Computed values

PBE+U gives Ca$_3$EuBi$_{16}$ in Imm2 an average volume per atom of 32.2 Å3/atom.